Calculated properties

[PBEsol (partly with r2SCAN force constants) + T-matrix and Boltzmann transport] AlN (aluminum nitride), substitutional Mn on the Al site (Mn_Al), defects with charge -1 and 5 unpaired electrons, no phonon scattering by free carriers, mean over crystal directions (remark: the same calculation in r2SCAN missed its lab check on dopants that give free carriers; the defect's scattering is probably a little low; leaves out scattering by the defect's spin or reorientation): defect concentration for a 10% reduction in lattice thermal conductivity at 300 K = 5.7e+18 cm^-3, defect concentration for a 50% reduction in lattice thermal conductivity at 300 K = 9.7e+19 cm^-3
[PBEsol ΔSCF on r2SCAN geometries] h-boron nitride, vacancy–O complex (V_B–O_N), at the measured lattice, charge -2, atom: O with 2 B at 1.37 Å, part of the defect (remark: such values missed their lab check): O 1s core-level shift with respect to O_N in the +1 charge state = -5.29 eV